Computed values

compound  space group  theory  remark  top zone-centre optical mode [1/cm]
Hg3MgS2Se2  No. 35  PBEsol  without LO-TO splitting  328